Simulation summary

ωB97M-V/C-PCM//B3LYP-D4 run on aqueous-phase Ge–H bond breaking by the NH2O⁻ ion in GeH(GeH3)2-H (a molecular model of germanium), with 3 extra explicit water molecules and 1 M etchant, via an associative route (remark: this method missed its lab check; ωB97M-V's barriers for Ge and SiGe are far above those from measured etch rates) finished: Δ‡G at 25 °C (greatest increase from the reactants or any preceding local minimum) = 114.8 kJ/mol, log10 of the pseudo-first-order Eyring rate constant per bond in s⁻¹ at 25 °C and 1 mol/L etchant = -7.3
r2SCAN-D4/SMD//B3LYP-D4 run on F⁻-promoted hydrolytic cleavage of the Si–N bond of SiF3-N(SiH3)2 (a cluster representing silicon nitride) in water, 3 extra explicit H2O, [etchant] = 1 M, associative alternative to the lowest pathway found (remark: this method missed its lab check; ωB97M-V's Si-N barriers are far below those from measured etch rates) finished: Δ‡G at 25 °C (greatest increase from the reactants or any preceding local minimum) = 33.8 kJ/mol
ωB97M-V/SMD//B3LYP-D4 run on hydrolytic cleavage of the indium–nitrogen bond of the InN model compound In(NH2)2(NH3)-NHIn(NH2)2(NH3) by H2O in an aqueous medium, hydrolysis in pure water, 3 additional explicit water molecules (remark: this method missed its lab check; the metal has fewer neighbors than in many solids, so may react far more easily than its film; the metal may hold too few waters; ωB97M-V's barriers on metals are below measured ones; forms with a further bridge, which can be much lower, were left out) finished: Δ‡G at 25 °C (greatest increase from the reactants or any preceding local minimum) = 42.7 kJ/mol, log10 of the Eyring rate constant per bond (s⁻¹) in pure water at 25 °C = 5.3
PBE0-D3(BJ)/SMD//B3LYP-D4 run on reaction of the HF2⁻ anion with Ge(OH)3–OGe(OH)3 (model compound for GeO2) that cleaves the Ge–O linkage in water, with 2 extra explicit water molecules and 1 M etchant, via an associative route (remark: this method missed its lab check) finished: Δ‡G at 25 °C (greatest increase from the reactants or any preceding local minimum) = 22.5 kJ/mol, log10 of the pseudo-first-order Eyring rate constant per bond in s⁻¹ at 25 °C and 1 mol/L etchant = 8.9
PBE0-D3(BJ)/SMD//B3LYP-D4 run on attack of two HF on the Si-C bond of Si(OH)F2-CH2SiH3 (cluster model for SiC or SiCO) in water, 3 explicit H2O added, c(etchant) = 1 mol/L, etchant parts already associated, a second alternative to the lowest path, associative (remark: this method missed its lab check) finished: Δ‡G at 25 °C (greatest increase from the reactants or any preceding local minimum) = 147.5 kJ/mol
LC-ωPBE-D3(BJ)/SMD//B3LYP-D4 run on Si-O bond-cleavage reaction of Si((CH2)3NH2)(OH)2-OSiH3 with H3PO4 in aqueous medium (cluster model of low-k film or silane monolayer), with 3 extra explicit water molecules and 1 M etchant, via an associative route (remark: this method missed its lab check) finished: Δ‡G at 25 °C (greatest increase from the reactants or any preceding local minimum) = 47.9 kJ/mol, log10 of the pseudo-first-order Eyring rate constant per bond in s⁻¹ at 25 °C and 1 mol/L etchant = 4.4
r2SCAN-D4/SMD//B3LYP-D4 run on rupture of the Sn–N bond of SnF3-NHSn(OH)3 (a molecular model of the oxidised surface of tin nitride) by the OH⁻ anion in water, explicit solvation by 3 extra waters, 1 molar etchant, hydrolytic mechanism (remark: this method missed its lab check; rough, as its top isn't a saddle; the metal has fewer neighbors than in many solids, so may react far more easily than its film; the metal may hold too few waters; ωB97M-V's barriers on metals are below measured ones; forms with a further bridge, which can be much lower, were left out) finished: Δ‡G at 25 °C (greatest increase from the reactants or any preceding local minimum) = 96.8 kJ/mol, log10 of the pseudo-first-order Eyring rate constant per bond in s⁻¹ at 25 °C and 1 mol/L etchant = -4.2
ωB97M-V/C-PCM//B3LYP-D4 run on Si–Si bond rupture in aqueous medium with HF as the etching species (silicon represented by the cluster SiH(SiH3)2–SiH3), with 1 more explicit water and 1 M etchant, adduct-forming associative path (remark: this method missed its lab check) finished: Δ‡G at 25 °C (greatest increase from the reactants or any preceding local minimum) = 187.0 kJ/mol, log10 of the pseudo-first-order Eyring rate constant per bond in s⁻¹ at 25 °C and 1 mol/L etchant = -20.0
ωB97M-V/SMD//B3LYP-D4 run on Si–Ge bond cleavage in Si(OH)3-Ge(SiH3)3 (a cluster model of SiGe) by HF in aqueous solution, with 3 extra explicit water molecules and 1 M etchant, via an associative route (remark: this method missed its lab check; ωB97M-V's barriers for Ge and SiGe are far above those from measured etch rates) finished: Δ‡G at 25 °C (greatest increase from the reactants or any preceding local minimum) = 54.1 kJ/mol, log10 of the pseudo-first-order Eyring rate constant per bond in s⁻¹ at 25 °C and 1 mol/L etchant = 3.3, log_10 of the per-bond second-order Eyring rate constant (M⁻¹ s⁻¹) at 25 °C in the dilute limit = 3.3
ωB97M-V/C-PCM//B3LYP-D4 run on the aqueous cleavage of the Ge-Si bond of Ge(SiH3)(OH)2-SiH3 (a cluster model of SiGe) by OH⁻, no further explicit waters, etchant at 1 mol/L, associative path (remark: this method missed its lab check; with so few waters the barrier may be far off; ωB97M-V's barriers for Ge and SiGe are far above those from measured etch rates) finished: Δ‡G at 25 °C (greatest increase from the reactants or any preceding local minimum) = 43.3 kJ/mol, log10 of the pseudo-first-order Eyring rate constant per bond in s⁻¹ at 25 °C and 1 mol/L etchant = 5.2
ωB97M-V/C-PCM//B3LYP-D4 run on Ge–Si bond oxidation in Ge(SiH3)2(OH)-SiH3 (SiGe cluster model) by aqueous H2SO5, 3 extra explicit H2O, preassociated etchant at 1 mol/L, concerted oxidation (remark: this method missed its lab check; ωB97M-V's barriers for Ge and SiGe are far above those from measured etch rates) finished: Δ‡G at 25 °C (greatest increase from the reactants or any preceding local minimum) = 83.3 kJ/mol, log10 of the per-bond transition state theory rate in s⁻¹ at 25 °C with 1 M preformed etchant complex = -1.8
r2SCAN-D4/SMD//B3LYP-D4 run on the aqueous cleavage of the Zr-O bond of Zr(OH)3-OZr(OH)3 (a cluster model of ZrO2) by H3PO4, 2 further explicit waters, etchant at 1 mol/L, an alternative to the lowest path found, a path on which the metal first binds the new group (remark: this method missed its lab check; the metal has fewer neighbors than in many solids, so may react far more easily than its film; the metal may hold too few waters; ωB97M-V's barriers on metals are below measured ones; forms with a further bridge, which can be much lower, were left out) finished: Δ‡G at 25 °C (greatest increase from the reactants or any preceding local minimum) = 54.1 kJ/mol
LC-ωPBE-D3(BJ)/SMD//B3LYP-D4 run on the aqueous cleavage of the Si-C bond of Si(OH)F2-CH3 (a cluster model of a low-k organosilicate) by F⁻ with NH4⁺, 3 further explicit waters, etchant at 1 mol/L, its parts already together, associative path (remark: this method missed its lab check) finished: Δ‡G at 25 °C (greatest increase from the reactants or any preceding local minimum) = 154.4 kJ/mol, log10 of the per-bond transition state theory rate in s⁻¹ at 25 °C with 1 M preformed etchant complex = -14.3
ωB97M-V/C-PCM//B3LYP-D4 run on the aqueous cleavage of the Si-O bond of Si(C2H5)(CH3)2-OSiH3 (a cluster model of a silylated oxide or low-k film) by HF with H3O⁺, 3 further explicit waters, etchant at 1 mol/L, its parts already together, direct path with no adduct (remark: this method missed its lab check) finished: Δ‡G at 25 °C (greatest increase from the reactants or any preceding local minimum) = 81.2 kJ/mol, log10 of the per-bond transition state theory rate in s⁻¹ at 25 °C with 1 M preformed etchant complex = -1.4
ωB97M-V/C-PCM//B3LYP-D4 run on Si–O bond cleavage in SiF3-OSiH3 (a cluster model of SiO2) by NH3 in aqueous solution, with 3 extra explicit water molecules and 1 M etchant, via an associative route (remark: this method missed its lab check; another of the molecules may react from a side branch more easily) finished: Δ‡G at 25 °C (greatest increase from the reactants or any preceding local minimum) = 37.2 kJ/mol, log10 of the pseudo-first-order Eyring rate constant per bond in s⁻¹ at 25 °C and 1 mol/L etchant = 6.3
r2SCAN-D4/SMD//B3LYP-D4 run on the aqueous cleavage of the Si-O bond of Si(OH)3-OSO2OH (a cluster model of SiO2 in sulfuric acid) by water (helped by NH3), 3 further explicit waters, etchant at 1 mol/L, associative path (remark: this method missed its lab check) finished: Δ‡G at 25 °C (greatest increase from the reactants or any preceding local minimum) = 32.7 kJ/mol, log10 of the pseudo-first-order Eyring rate constant per bond in s⁻¹ at 25 °C and 1 mol/L etchant = 7.1
ωB97M-V/SMD//B3LYP-D4 run on the aqueous oxidation of the Si-Si bond of SiF3-SiH3 (a cluster model of silicon) by H2O2 with NH3, 3 further explicit waters, etchant at 1 mol/L, its parts already together, multistep oxidation (remark: this method missed its lab check; a deeper minimum may come first, from which it would be higher) finished: Δ‡G at 25 °C (greatest increase from the reactants or any preceding local minimum) = 37.7 kJ/mol, log10 of the per-bond transition state theory rate in s⁻¹ at 25 °C with 1 M preformed etchant complex = 6.2
PBE0-D3(BJ)/SMD//B3LYP-D4 run on the aqueous cleavage of the Zr-O bond of Zr(OH)3-OZr(OH)3 (a cluster model of ZrO2) by HF2⁻, 4 further explicit waters, etchant at 1 mol/L, a path on which the metal first binds the new group (remark: this method missed its lab check; the metal has fewer neighbors than in many solids, so may react far more easily than its film; the metal may hold too few waters; ωB97M-V's barriers on metals are below measured ones; forms with a further bridge, which can be much lower, were left out) finished: Δ‡G at 25 °C (greatest increase from the reactants or any preceding local minimum) = 53.6 kJ/mol, log10 of the pseudo-first-order Eyring rate constant per bond in s⁻¹ at 25 °C and 1 mol/L etchant = 3.4
r2SCAN-D4/SMD//B3LYP-D4 run on HF-induced Si–C bond scission in Si(OH)3–CH3 (low-k OSG cluster model) in water, 4 further explicit waters, etchant at 1 mol/L, a second alternative to the lowest path found, dissociative path (remark: this method missed its lab check; rough, as a constrained structure stands in for a saddle) finished: Δ‡G at 25 °C (greatest increase from the reactants or any preceding local minimum) = 159.8 kJ/mol
ωB97M-V/C-PCM//B3LYP-D4 run on Si–O bond cleavage in Si(OH)2F-OSi(OH)3 (a cluster model of SiO2) by HF in aqueous solution, with 6 extra explicit water molecules and 1 M etchant, via an associative route (remark: this method missed its lab check) finished: Δ‡G at 25 °C (greatest increase from the reactants or any preceding local minimum) = 40.9 kJ/mol, log10 of the pseudo-first-order Eyring rate constant per bond in s⁻¹ at 25 °C and 1 mol/L etchant = 5.6
ωB97M-V/C-PCM//B3LYP-D4 run on H3PO4-promoted aqueous hydrolysis of the Si-H bond of the native-oxide-on-silicon model cluster Si(OSiH3)(SiH3)2-H, 3 extra explicit H2O, [etchant] = 1 M, associative alternative to the lowest pathway found (remark: this method missed its lab check) finished: Δ‡G at 25 °C (greatest increase from the reactants or any preceding local minimum) = 109.5 kJ/mol
ωB97M-V/C-PCM//B3LYP-D4 run on HF-induced Si–O bond scission in Si(CH3)F2–OSiH3 (low-k OSG cluster model) in water, 3 extra explicit H2O, [etchant] = 1 M, associative alternative to the lowest pathway found (remark: this method missed its lab check) finished: Δ‡G at 25 °C (greatest increase from the reactants or any preceding local minimum) = 62.4 kJ/mol
PBE0-D3(BJ)/SMD//B3LYP-D4 run on Ge-Ge bond breaking by HF in aqueous germanium etching (cluster model Ge(OH)F2-GeH3), 3 extra explicit H2O, [etchant] = 1 M, associative alternative to the lowest pathway found (remark: this method missed its lab check; ωB97M-V's barriers for Ge and SiGe are far above those from measured etch rates) finished: Δ‡G at 25 °C (greatest increase from the reactants or any preceding local minimum) = 200.8 kJ/mol
ωB97M-V/SMD//B3LYP-D4 run on Ge-Si bond breaking by HF(aq) plus H3O⁺(aq) in SiGe modeled as a GeH3-SiH3 cluster, 3 further explicit waters, etchant at 1 mol/L, its parts already together, an alternative to the lowest path found, dissociative path (remark: this method missed its lab check; rough, as a constrained structure stands in for a saddle; ωB97M-V's barriers for Ge and SiGe are far above those from measured etch rates) finished: Δ‡G at 25 °C (greatest increase from the reactants or any preceding local minimum) = 193.2 kJ/mol